Calculated properties

When Ir in place of one Ti atom 0.6 Å below the Si/Ti-terminated C54-TiSi2(131) surface (axes a < b < c) is calculated with r2SCAN+rVV10 on rescaled rev-vdW-DF2 geometries (remark: the same calculation in rev-vdW-DF2 missed its lab check on pure metals), the substitution energy (Ir taken from solid Ir, Ti returned to solid Ti) is -0.27 eV and the segregation energy (from the like site 4.6 Å deep, negative if this site is favored) is -0.74 eV. We ran r2SCAN molecular dynamics on the recoil ejection of Pt from the surface of adsorbate-free Pt(111) (primary knock-on atom: outermost Pt with 9 Pt–Pt bonds to the surface, 7.781 eV along the outward normal, 0.80 nm² simulation cell, 0 K, one trajectory) and found that its kinetic energy of the Pt along the normal (at 21.26 fs) is 7.18 eV, its kinetic energy of the Pt along the normal (at 38.55 fs) is 6.31 eV, its kinetic energy of the Pt along the normal (at 61.22 fs) is 4.93 eV, its kinetic energy of the Pt along the normal (at 82.81 fs) is 3.65 eV, its kinetic energy of the Pt along the normal (at 114.23 fs) is 2.22 eV and its kinetic energy of the Pt along the normal (at 150.23 fs) is 1.33 eV.